First-principles data

Task: estimate the optB86b-vdW result for La2Y2GeH2TeS2 [R3m].
Answer: E_form -1.54 eV per atom

Q: What does DFT (r2SCAN) give for rhombohedral Be3GaTi2 [R-3m, no. 166] (non-spin-polarized)?
A: The E_form is -0.30 eV per atom.

Task: estimate the r2SCAN+rVV10 result for hexagonal ILa2Ru2 [P6_3/mmc, no. 194].
Answer: E_form -0.68 eV per atom

Q: What does DFT (r2SCAN) give for hexagonal AlC3Ta2Ti2 [P6_3/mmc, no. 194]?
A: The E_form is -0.80 eV per atom.

Task: estimate the DFT (r2SCAN) result for K4Au5Sn [Cm].
Answer: E_form -0.35 eV per atom

Task: estimate the r2SCAN+U result for orthorhombic F5NiTl3 [Pmm2, no. 25].
Answer: E_form -2.05 eV per atom

Task: estimate the r2SCAN+rVV10 result for SrCrSiS4 [I-4].
Answer: E_form -1.33 eV per atom

Q: What does r2SCAN+rVV10 give for orthorhombic CdCs2EuSb2 [Pmc2_1, no. 26]?
A: The E_form is -0.75 eV per atom.